Calculated properties

rhombohedral In3Al2P2Sb3 in R3m, No. 160, +3% biaxial strain parallel to (0001) / DFT (PBEsol) (remark: without LO-TO splitting) / highest zone-center phonon frequency: 411 cm⁻¹
cubic HgNi in Pm-3m, No. 221, constrained to the AuNi lattice / PET-OMat-S (machine-learned potential) (remark: without LO-TO splitting) / highest zone-center phonon frequency: 212 cm⁻¹